Relaxed structures from a DFT study of interstitial H near the interface of HfO2 on GaN(0001)

They can include metastable forms and reference structures, such as a clean host or a free molecule. Learned potentials proposed many of the starting structures, and made any amorphous part.

A periodic cell (Ga75H5Hf36N75O73, net moment 1 μB), relaxed in r2SCAN:
264
Lattice="11.4785 0 0 -0.4415 11.47 0 0.3635 -0.1144 23.3649" pbc="T T T"
N 6.719 0.488 0.065
N 5.751 3.51 0.127
N 2.574 4.116 0.088
N 10.262 7.943 0.092
N 0.99 10.336 0.06
N 8.954 2.694 0.216
N 4.83 6.49 0.207
N 1.811 7.105 0.237
N 6.975 8.7 0.207
N 4.117 9.427 0.169
N 10.953 4.817 0.259
N 7.992 5.718 0.317
N 9.314 11.017 0.254
N 3.655 1.093 0.373
N 0.511 1.806 0.528
Ga 8.803 9.145 0.642
Ga 0.531 8.501 0.734
Ga 8.469 0.926 0.815
Ga 5.4 1.732 0.838
Ga 7.518 3.883 0.831
Ga 4.364 4.687 0.772
Ga 5.81 10.136 0.812
Ga 2.791 10.7 0.763
Ga 2.308 2.376 0.921
Ga 1.229 5.328 0.865
Ga 9.806 6.209 0.862
Ga 3.531 7.727 0.948
Ga -0.369 11.443 0.9
Ga 10.643 3.105 1.033
Ga 6.609 6.941 0.966
N 0.483 8.493 2.718
N 8.858 9.236 2.681
N 2.7 10.762 2.746
N 0.042 0.04 2.821
N 8.442 0.847 2.766
N 5.362 1.632 2.783
N 2.25 2.362 2.845
N 7.542 3.909 2.795
N 4.41 4.67 2.761
N 1.325 5.407 2.811
N 9.744 6.205 2.815
N 5.789 10.063 2.776
N 10.632 3.116 2.938
N 6.638 6.95 2.868
N 3.546 7.727 2.861
Ga 6.677 0.354 3.423
Ga 3.596 1.07 3.4
Ga 5.762 3.421 3.411
Ga 2.668 4.163 3.445
Ga 4.863 6.436 3.449
Ga 1.764 7.203 3.421
Ga 10.183 8.003 3.388
Ga 7.11 8.766 3.396
Ga 4.03 9.521 3.42
Ga 0.952 10.239 3.418
Ga 9.286 10.995 3.4
Ga 0.483 1.827 3.478
Ga 8.842 2.618 3.464
Ga 11.05 4.928 3.482
Ga 7.989 5.685 3.457
N 3.57 1.076 5.347
N 6.663 0.325 5.365
N 0.467 1.834 5.408
N 8.851 2.607 5.406
N 5.769 3.393 5.36
N 2.665 4.149 5.383
N 11.054 4.914 5.42
N 7.979 5.683 5.4
N 4.88 6.449 5.386
N 1.773 7.2 5.373
N 10.177 7.98 5.354
N 7.101 8.746 5.358
N 4.014 9.502 5.368
N 0.915 10.246 5.367
N 9.294 11.011 5.357
Ga 11.5 0.044 6.007
Ga 8.422 0.815 6.018
Ga 5.334 1.596 5.977
Ga 2.243 2.348 5.988
Ga 10.622 3.123 6.035
Ga 7.535 3.896 6.014
Ga 4.438 4.662 5.985
Ga 1.342 5.421 6.033
Ga 9.743 6.206 6.033
Ga 6.651 6.97 6.011
Ga 3.542 7.72 5.997
Ga 0.453 8.467 6.022
Ga 8.857 9.235 6.033
Ga 5.778 10.01 6.005
Ga 2.681 10.765 5.993
N 5.327 1.582 7.917
N 2.235 2.342 7.921
N 4.439 4.662 7.909
N 3.534 7.711 7.947
N 2.662 10.754 7.933
N 11.491 0.048 7.952
N 8.414 0.8 7.966
N 10.622 3.119 7.992
N 7.545 3.888 7.957
N 1.339 5.404 7.98
N 9.745 6.192 7.981
N 6.652 6.971 7.967
N 0.44 8.45 7.972
N 8.853 9.224 7.993
N 5.764 10.004 7.955
Ga 3.557 1.07 8.542
Ga 5.752 3.379 8.514
Ga 2.69 4.122 8.543
Ga 6.638 0.314 8.589
Ga 0.482 1.827 8.581
Ga 8.85 2.582 8.584
Ga 11.048 4.915 8.638
Ga 7.98 5.687 8.588
Ga 4.873 6.44 8.553
Ga 1.776 7.189 8.611
Ga 3.996 9.492 8.572
Ga 0.892 10.236 8.569
Ga 9.299 11.002 8.631
Ga 10.164 7.954 8.686
Ga 7.082 8.755 8.652
N 5.745 3.391 10.424
N 6.621 0.33 10.549
N 3.56 1.054 10.469
N 0.499 1.825 10.534
N 2.727 4.091 10.462
N 7.978 5.678 10.532
N 4.868 6.444 10.486
N 3.976 9.497 10.518
N 0.876 10.217 10.5
N 8.837 2.553 10.55
N 11.042 4.903 10.616
N 1.768 7.158 10.572
N 7.052 8.784 10.627
N 9.3 10.999 10.577
N 10.156 7.936 10.653
Ga 7.492 3.879 11.009
Ga 5.305 1.651 11.096
Ga 2.285 2.336 11.115
Ga 10.625 3.088 11.082
Ga 4.461 4.664 11.117
Ga 1.396 5.308 11.128
Ga 6.639 6.949 11.101
Ga 3.548 7.707 11.119
Ga 2.622 10.756 11.076
Ga 11.514 0.027 11.193
Ga 8.391 0.746 11.17
Ga 0.455 8.468 11.204
Ga 5.686 10.066 11.23
Ga 9.694 6.161 11.361
Ga 8.849 9.236 11.357
O 7.426 3.742 12.842
O 5.113 1.778 12.902
O 10.532 2.817 12.933
O 4.675 4.608 12.949
O 1.82 5.112 12.908
O 6.513 6.884 12.939
H 8.873 9.329 12.9
O 2.529 10.86 12.917
O 0.275 0.052 13.005
O 2.339 2.382 13.001
O 3.57 7.782 12.971
O 8.27 0.655 13.101
O 0.762 8.49 13.063
O 5.36 10.274 13.141
O 9.467 6.087 13.185
Hf 8.726 2.544 13.83
Hf 1.752 6.875 13.86
Hf 4.409 0.321 13.961
Hf 0.574 1.791 13.991
Hf 5.346 8.2 14.005
Hf 6.505 5.141 14.202
Hf 3.469 3.689 14.255
Hf 1.344 9.98 14.495
O 7.101 9.033 14.721
Hf 7.287 11.081 14.839
O 5.021 6.432 14.869
O 0.174 6.274 15.031
O 8.458 4.115 15.05
Hf 9.607 5.937 15.133
O 5.523 3.694 15.23
O 1.218 0.391 15.289
O 10.387 1.798 15.308
O 2.724 5.46 15.264
O 3.859 1.892 15.432
O 1.568 3.06 15.365
O 2.217 8.041 15.401
O 3.059 10.552 15.39
O 5.835 0.258 15.477
H 10.698 4.24 15.456
O 7.868 1.648 15.554
O 7.521 6.37 15.658
O -0.054 9.596 15.857
O 8.865 10.575 15.891
O 4.733 8.616 15.99
Hf 0.921 4.816 16.325
Hf 3.782 6.902 16.415
O 9.665 7.693 16.362
Hf 11.068 -0.026 16.574
Hf 5.967 2.157 16.583
Hf 7.846 8.534 16.559
Hf 9.397 2.947 16.798
Hf 4.41 10.482 16.912
O 6.559 10.135 17.038
Hf 2.598 2.076 17.115
O 9.281 5.066 17.193
O 5.142 5.47 17.177
O 2.551 4.164 17.43
Hf 11.416 8.299 17.435
O 7.415 3.253 17.463
O 0.912 1.159 17.664
O 11.285 3.667 17.697
Hf 7.185 5.35 17.683
O 0.399 6.246 17.704
O 3.508 0.344 17.877
O 9.916 1.334 17.962
O 1.772 8.829 17.974
O 4.496 2.689 18.092
O 7.035 7.391 18.052
O 6 0.622 18.177
O 10.727 10.137 18.199
O 3.379 6.699 18.479
Hf 4.06 4.724 18.688
O 8.334 9.412 18.701
O 4.61 9.525 18.691
Hf 10.388 5.376 18.91
Hf 6.533 10.409 19.095
Hf 11.507 2.133 19.216
O 10.32 7.515 19.229
O 6.041 4.691 19.311
O 8.394 5.654 19.336
O 2.068 2.647 19.384
Hf 2.969 8.574 19.459
Hf 4.392 0.953 19.654
O 10.115 3.533 19.823
Hf 8.038 7.568 19.866
Hf 9.751 10.366 19.924
O 8.451 0.09 20.349
O 2.692 10.451 20.31
O 11.478 0.482 20.415
O 6.534 8.887 20.491
O 5.836 -0.092 20.65
O 5.587 2.365 20.75
O 1.529 7.659 20.795
O 3.992 4.644 20.881
O 1.442 5.066 20.863
O -0.05 9.633 20.927
O 4.103 7.598 20.992
O 9.174 8.734 21.148
Hf 6.23 4.316 21.211
O 10.215 5.775 21.177
O 2.952 1.302 21.32
Hf 2.212 3.276 21.317
O 6.876 6.421 21.339
Hf 10.98 7.68 21.287
Hf 7.17 1.222 21.425
O 7.969 3.263 21.353
Hf 1.234 11.089 21.383
O 0.292 2.759 21.553
Hf 2.742 6.298 21.665
Hf 10.062 3.844 21.808
Hf 5.755 8.001 22.055
H 9.713 10.985 22.604
H 3.942 1.054 22.716
H 8.245 5.81 22.684

A periodic cell (Ga75H5Hf36N75O73, charge +1), relaxed in HSE06:
264
Lattice="11.4785 0 0 -0.4415 11.47 0 0.3635 -0.1144 23.3649" pbc="T T T"
N 8.911 2.601 0.048
N 6.718 0.431 0.089
N 0.574 1.62 0.138
N 5.764 3.42 0.061
N 2.55 4.012 0.128
N 10.943 4.731 0.136
N 10.257 7.876 0.103
N 0.986 10.269 0.13
N 4.859 6.415 0.152
N 1.834 7.046 0.212
N 7.002 8.642 0.226
N 4.154 9.357 0.22
N 3.645 1.006 0.322
N 7.992 5.653 0.278
N 9.325 10.94 0.326
Ga 4.358 4.593 0.741
Ga 0.544 8.449 0.739
Ga 8.825 9.085 0.729
Ga 8.477 0.853 0.808
Ga 5.379 1.652 0.842
Ga 10.694 2.923 0.79
Ga 7.538 3.804 0.777
Ga 1.225 5.275 0.829
Ga 9.814 6.116 0.835
Ga 2.786 10.618 0.769
Ga 2.233 2.228 0.901
Ga 5.836 10.093 0.859
Ga 6.627 6.866 0.974
Ga 3.542 7.635 0.953
Ga -0.343 11.415 0.975
N 7.554 3.822 2.749
N 4.422 4.587 2.729
N 0.495 8.405 2.729
N 8.868 9.144 2.727
N 8.45 0.77 2.761
N 5.357 1.554 2.779
N 2.249 2.268 2.828
N 10.653 3.008 2.771
N 1.329 5.326 2.781
N 9.755 6.108 2.787
N 5.808 9.985 2.804
N 2.717 10.684 2.757
N 6.645 6.864 2.868
N 3.558 7.635 2.861
N -0.391 11.433 2.871
Ga 6.687 0.288 3.428
Ga 3.593 0.994 3.412
Ga 8.88 2.546 3.413
Ga 5.776 3.342 3.395
Ga 2.673 4.069 3.414
Ga 11.057 4.804 3.421
Ga 7.998 5.59 3.441
Ga 1.77 7.112 3.425
Ga 10.204 7.902 3.392
Ga 7.117 8.676 3.423
Ga 4.039 9.436 3.423
Ga 0.963 10.157 3.427
Ga 9.296 10.92 3.413
Ga 0.482 1.761 3.462
Ga 4.87 6.341 3.451
N 5.775 3.314 5.348
N 6.673 0.249 5.37
N 3.579 0.997 5.364
N 0.473 1.765 5.402
N 8.867 2.533 5.376
N 2.677 4.067 5.37
N 11.062 4.819 5.385
N 7.981 5.592 5.391
N 4.884 6.353 5.39
N 1.784 7.111 5.387
N 10.189 7.888 5.358
N 7.108 8.652 5.379
N 4.022 9.41 5.372
N 0.928 10.163 5.379
N 9.302 10.928 5.366
Ga 8.437 0.738 6.01
Ga 5.348 1.523 5.984
Ga 2.25 2.274 5.993
Ga 10.628 3.04 6.03
Ga 7.537 3.804 6.01
Ga 4.446 4.57 6.001
Ga 1.348 5.327 6.026
Ga 9.748 6.11 6.011
Ga 6.65 6.873 6.02
Ga 3.558 7.63 6.007
Ga 0.462 8.387 6.023
Ga 8.871 9.152 6.029
Ga 5.783 9.929 6.001
Ga 2.696 10.678 5.998
Ga 11.069 11.439 5.997
N 11.506 -0.024 7.95
N 5.355 1.507 7.927
N 2.249 2.268 7.942
N 4.447 4.565 7.939
N 5.772 9.918 7.947
N 2.685 10.665 7.942
N 8.438 0.714 7.962
N 10.626 3.036 7.998
N 7.53 3.793 7.968
N 1.343 5.32 8.004
N 9.731 6.106 7.971
N 6.635 6.871 7.984
N 3.554 7.621 7.968
N 0.443 8.382 7.984
N 8.87 9.151 7.99
Ga 3.59 0.985 8.529
Ga 6.662 0.22 8.582
Ga 0.493 1.744 8.585
Ga 8.846 2.495 8.574
Ga 5.746 3.288 8.587
Ga 2.709 4.04 8.585
Ga 11.029 4.837 8.618
Ga 7.965 5.59 8.584
Ga 4.863 6.332 8.612
Ga 1.787 7.128 8.588
Ga 7.095 8.668 8.617
Ga 4.018 9.405 8.593
Ga 0.91 10.179 8.568
Ga 9.325 10.925 8.643
Ga 10.16 7.869 8.668
N 3.616 0.972 10.445
N 6.672 0.206 10.528
N 8.834 2.469 10.54
N 5.725 3.282 10.533
N 2.73 4.032 10.541
N 7.926 5.576 10.537
N 0.908 10.184 10.507
N 0.513 1.748 10.554
N 10.996 4.842 10.619
N 4.833 6.317 10.58
N 1.767 7.125 10.563
N 7.088 8.686 10.563
N 4.012 9.403 10.553
N 9.349 10.927 10.615
N 10.149 7.849 10.654
Ga 10.615 3.006 11.044
Ga 7.493 3.765 11.042
Ga 1.356 5.286 11.002
Ga 5.356 1.484 11.148
Ga 2.331 2.229 11.088
Ga 6.614 6.902 11.073
Ga 0.442 8.436 11.126
Ga 2.682 10.697 11.091
Ga 8.41 0.664 11.174
Ga 3.546 7.636 11.154
Ga 11.554 -0.036 11.259
Ga 9.615 6.093 11.35
Ga 8.839 9.156 11.342
Ga 5.754 9.946 11.252
Ga 4.46 4.535 11.353
O 1.685 5.345 12.825
O 2.476 2.068 12.935
O 10.537 2.739 12.892
O 7.499 3.653 12.912
O 6.43 6.962 12.918
H 8.814 9.232 12.902
O 2.596 10.88 12.909
O 5.366 1.311 12.954
O 0.676 8.634 13.007
O 0.366 0.018 13.139
O 8.305 0.61 13.111
O 3.454 7.761 13.064
O 5.705 9.955 13.125
O 4.773 4.458 13.232
O 9.045 6.102 13.166
H 1.47 4.577 13.455
Hf 0.688 1.938 13.935
Hf 8.799 2.461 13.909
Hf 1.639 7.098 13.893
Hf 6.777 5.28 14.02
Hf 3.903 0.874 14.106
Hf 5.195 8.124 14.158
Hf 1.227 10.198 14.329
O 1.292 3.71 14.637
O 0.026 6.115 14.722
Hf 6.956 11.034 14.652
O 5.165 6.267 14.873
O 6.882 8.967 14.977
O 8.911 4.128 15.055
Hf 9.559 6.182 15.091
Hf 4.075 4.535 15.236
O 1.852 1.019 15.287
O 10.429 1.799 15.347
O 3.007 10.604 15.279
O 2.583 5.989 15.378
O 5.659 0.311 15.542
O 1.496 8.318 15.508
O 7.795 1.698 15.574
O 4.14 2.398 15.605
O 6.064 4.101 15.718
O 7.606 6.368 15.727
O -0.109 10.192 15.82
O 8.575 10.652 15.922
O 4.269 8.444 16.101
Hf 0.807 4.844 16.21
O 9.753 7.909 16.325
Hf 10.694 0.153 16.675
Hf 6.091 2.132 16.732
Hf 7.812 8.703 16.703
O 10.144 5.16 16.841
Hf 9.419 3.118 16.888
Hf 4.258 10.381 16.86
O 2.614 4.075 16.958
Hf 2.947 7.197 17.02
Hf 2.542 1.95 17.088
O 4.542 5.601 17.15
Hf 0.054 8.604 17.199
O 6.296 10.083 17.158
O 11.558 3.348 17.328
Hf 6.673 5.445 17.439
O 0.833 6.515 17.431
O 7.555 3.482 17.578
O 0.906 1.008 17.738
O 3.576 0.392 17.846
O 2.061 8.887 17.939
O 9.819 1.45 18.038
O 6.74 7.462 17.992
O 4.415 2.697 18.224
O 10.608 10.186 18.175
O 6.183 0.842 18.329
O 8.488 5.925 18.694
O 8.227 9.445 18.695
Hf 3.722 4.583 18.797
Hf 10.453 5.755 18.789
O 4.478 9.822 18.873
O 3.11 6.62 18.995
Hf 11.551 2.27 19.15
O 10.77 7.714 19.118
O 5.781 4.842 19.229
Hf 6.449 10.492 19.175
O 2.011 3.158 19.3
O 10.178 3.829 19.461
Hf 4.43 1.017 19.695
Hf 7.838 7.548 19.8
Hf 2.912 8.898 19.771
Hf 9.709 10.425 19.947
O 11.447 0.553 20.307
O 8.439 0.118 20.415
O 6.468 8.912 20.522
O 2.493 10.674 20.505
O 5.628 2.424 20.728
O 5.838 0 20.772
O 1.479 7.904 20.936
O 3.867 4.638 20.954
O 1.294 5.222 21.018
O 10.027 5.945 20.974
O 9.118 8.654 20.954
O 2.892 1.552 21.136
Hf 6.131 4.349 21.145
O 4.073 7.848 21.087
O 11.593 2.853 21.238
O 7.973 3.436 21.204
O 6.857 6.403 21.215
O 11.218 9.842 21.239
Hf 10.942 7.803 21.307
Hf 7.207 1.306 21.504
Hf 2.056 3.388 21.477
Hf 1.467 -0.061 21.608
Hf 9.992 3.983 21.583
Hf 2.714 6.42 21.569
Hf 5.769 8.021 22.143
H 3.973 0.993 22.673
H 8.231 5.77 22.655
H 9.776 10.845 22.681

A periodic cell (Ga75H5Hf36N75O73, net moment 1 μB), relaxed in HSE06:
264
Lattice="11.4785 0 0 -0.4415 11.47 0 0.3635 -0.1144 23.3649" pbc="T T T"
N 6.727 0.43 0.086
N 8.925 2.606 0.085
N 5.758 3.417 0.089
N 4.876 6.409 0.15
N 10.267 7.874 0.09
N 0.993 10.27 0.124
N 0.582 1.619 0.166
N 2.562 4.009 0.151
N 10.961 4.735 0.181
N 1.851 7.048 0.197
N 7.01 8.637 0.214
N 4.166 9.357 0.211
N 3.654 1.003 0.328
N 8.005 5.645 0.275
N 9.334 10.942 0.319
Ga 4.361 4.595 0.747
Ga 0.554 8.446 0.714
Ga 8.835 9.081 0.707
Ga 8.484 0.854 0.804
Ga 5.385 1.65 0.843
Ga 10.713 2.924 0.813
Ga 7.531 3.801 0.785
Ga 1.243 5.284 0.829
Ga 9.826 6.125 0.836
Ga 5.843 10.085 0.841
Ga 2.797 10.614 0.756
Ga 2.247 2.227 0.911
Ga 3.557 7.637 0.932
Ga 6.635 6.864 0.964
Ga -0.332 11.411 0.976
N 4.431 4.591 2.737
N 0.505 8.406 2.715
N 8.878 9.147 2.713
N 2.727 10.684 2.75
N 8.46 0.771 2.759
N 5.368 1.553 2.782
N 2.262 2.269 2.837
N 10.665 3.01 2.788
N 7.562 3.825 2.756
N 1.343 5.332 2.785
N 9.762 6.114 2.789
N 3.57 7.638 2.847
N 5.82 9.986 2.794
N 6.656 6.866 2.86
N -0.382 11.432 2.872
Ga 6.698 0.287 3.421
Ga 3.604 0.992 3.408
Ga 8.888 2.547 3.41
Ga 5.783 3.344 3.393
Ga 2.683 4.073 3.413
Ga 11.069 4.811 3.414
Ga 8.007 5.595 3.437
Ga 4.879 6.346 3.443
Ga 1.784 7.119 3.414
Ga 10.215 7.908 3.381
Ga 7.128 8.678 3.409
Ga 4.051 9.437 3.409
Ga 0.975 10.155 3.415
Ga 9.304 10.92 3.405
Ga 0.494 1.76 3.462
N 5.785 3.317 5.346
N 10.201 7.896 5.348
N 6.685 0.251 5.364
N 3.591 0.998 5.359
N 0.486 1.768 5.399
N 8.877 2.536 5.371
N 2.689 4.071 5.369
N 11.075 4.826 5.377
N 7.991 5.596 5.386
N 4.895 6.358 5.382
N 1.798 7.119 5.377
N 7.119 8.656 5.366
N 4.034 9.414 5.362
N 0.941 10.168 5.368
N 9.313 10.932 5.357
Ga 11.523 -0.029 5.987
Ga 8.45 0.742 6.003
Ga 5.359 1.525 5.974
Ga 2.263 2.277 5.987
Ga 10.64 3.046 6.017
Ga 7.548 3.808 6.002
Ga 4.457 4.577 5.995
Ga 1.361 5.335 6.016
Ga 9.76 6.118 5.998
Ga 6.659 6.878 6.01
Ga 3.571 7.635 6
Ga 0.475 8.395 6.012
Ga 8.88 9.158 6.019
Ga 5.795 9.931 5.992
Ga 2.707 10.681 5.99
N 11.519 -0.016 7.935
N 5.367 1.51 7.913
N 2.263 2.273 7.934
N 4.46 4.573 7.932
N 5.784 9.92 7.937
N 2.696 10.67 7.932
N 8.452 0.721 7.954
N 10.64 3.046 7.979
N 7.542 3.798 7.958
N 1.359 5.332 7.99
N 9.744 6.116 7.954
N 6.642 6.878 7.97
N 3.569 7.626 7.958
N 0.457 8.396 7.968
N 8.877 9.159 7.976
Ga 3.604 0.989 8.523
Ga 6.673 0.224 8.567
Ga 0.502 1.752 8.573
Ga 8.865 2.505 8.562
Ga 5.755 3.29 8.574
Ga 2.72 4.047 8.575
Ga 11.046 4.846 8.598
Ga 7.975 5.6 8.565
Ga 4.876 6.338 8.615
Ga 1.799 7.142 8.577
Ga 10.175 7.882 8.648
Ga 7.107 8.668 8.614
Ga 4.029 9.41 8.584
Ga 0.921 10.193 8.565
Ga 9.342 10.931 8.633
N 3.632 0.976 10.436
N 6.684 0.207 10.506
N 0.521 1.765 10.532
N 8.858 2.483 10.528
N 5.732 3.281 10.514
N 2.736 4.037 10.526
N 7.94 5.587 10.507
N 1.776 7.148 10.544
N 4.02 9.408 10.537
N 0.914 10.211 10.502
N 11.021 4.856 10.587
N 4.844 6.321 10.583
N 10.166 7.87 10.62
N 7.1 8.679 10.56
N 9.372 10.934 10.599
Ga 10.64 3.028 11.042
Ga 7.503 3.78 11.005
Ga 1.375 5.307 10.982
Ga 8.427 0.669 11.136
Ga 5.373 1.485 11.145
Ga 2.337 2.229 11.073
Ga 6.632 6.895 11.097
Ga 0.45 8.46 11.117
Ga 2.693 10.703 11.087
Ga 3.553 7.644 11.157
Ga 5.763 9.944 11.233
Ga 11.568 -0.001 11.279
Ga 4.463 4.529 11.347
Ga 9.644 6.109 11.299
Ga 8.855 9.163 11.325
O 1.739 5.408 12.792
O 5.4 1.266 12.949
O 2.487 2.053 12.905
O 10.584 2.823 12.901
O 7.473 3.647 12.857
O 6.43 6.91 12.94
H 8.829 9.246 12.886
O 2.595 10.871 12.902
O 8.336 0.615 13.049
O 0.652 8.681 12.994
O 0.371 0.127 13.148
O 9.122 6.152 13.08
O 3.443 7.792 13.057
O 5.705 9.935 13.092
O 4.749 4.396 13.221
H 1.671 4.619 13.413
Hf 8.792 2.474 13.847
Hf 1.611 7.15 13.903
Hf 0.733 2.076 13.994
Hf 3.908 0.851 14.089
Hf 6.693 5.19 14.056
Hf 5.184 8.078 14.166
Hf 1.186 10.264 14.338
Hf 6.925 11.05 14.572
O 1.711 3.739 14.653
O 0.009 6.117 14.665
O 5.068 6.219 14.843
O 8.771 4.165 14.975
Hf 9.514 6.227 15.015
O 6.839 8.986 14.968
Hf 3.945 4.497 15.226
O 1.872 1.006 15.25
O 10.388 1.8 15.33
O 2.989 10.601 15.278
O 7.718 1.67 15.427
O 2.542 6.028 15.385
O 5.649 0.25 15.537
O 1.43 8.367 15.498
O 4.161 2.349 15.608
O 5.985 4.081 15.728
O 7.545 6.382 15.687
O -0.141 10.254 15.832
O 8.513 10.686 15.912
O 4.231 8.413 16.108
Hf 0.758 4.854 16.152
O 9.721 7.976 16.227
Hf 10.609 0.179 16.68
Hf 6.131 2.11 16.697
Hf 7.78 8.698 16.684
Hf 9.51 3.218 16.77
O 10.002 5.308 16.786
Hf 4.242 10.343 16.859
O 2.542 4.026 17.008
Hf 2.606 1.909 17.061
Hf 2.901 7.163 17.056
O 4.481 5.573 17.158
Hf 0.007 8.597 17.172
O 6.266 10.026 17.192
Hf 6.676 5.408 17.439
O 0.8 6.547 17.378
O 7.588 3.463 17.475
O 0.827 1.254 17.623
O 11.412 3.778 17.714
O 3.524 0.321 17.878
O 9.819 1.554 18
O 6.787 7.421 17.995
O 2.028 8.872 17.95
O 4.368 2.642 18.245
O 10.624 10.22 18.183
O 6.162 0.818 18.312
O 8.448 5.799 18.734
O 8.249 9.435 18.679
Hf 3.687 4.541 18.803
Hf 10.45 5.593 18.764
O 4.468 9.797 18.886
O 3.066 6.584 19.04
O 10.655 7.615 19.082
Hf 11.496 2.336 19.213
O 5.765 4.776 19.208
Hf 6.448 10.458 19.176
O 1.999 3.185 19.397
Hf 4.411 0.979 19.702
O 10.04 3.769 19.665
Hf 7.923 7.494 19.773
Hf 2.889 8.906 19.771
Hf 9.709 10.419 19.951
O 11.451 0.557 20.294
O 8.44 0.115 20.404
O 6.507 8.866 20.49
O 2.494 10.685 20.502
O 5.598 2.398 20.744
O 5.837 -0.03 20.769
O 1.46 7.901 20.914
O 3.861 4.647 20.969
O 9.965 5.946 21.022
O 9.124 8.667 20.969
Hf 6.11 4.334 21.135
O 1.251 5.23 21.076
O 4.067 7.872 21.093
O 2.884 1.538 21.17
O 6.857 6.38 21.192
O 11.234 9.828 21.213
O 11.583 2.845 21.314
O 7.92 3.397 21.27
Hf 10.927 7.764 21.271
Hf 7.194 1.293 21.492
Hf 2.035 3.382 21.504
Hf 2.707 6.416 21.532
Hf 1.459 -0.057 21.603
Hf 9.951 3.981 21.67
Hf 5.791 7.998 22.101
H 3.97 1.002 22.68
H 8.238 5.769 22.653
H 9.787 10.85 22.674
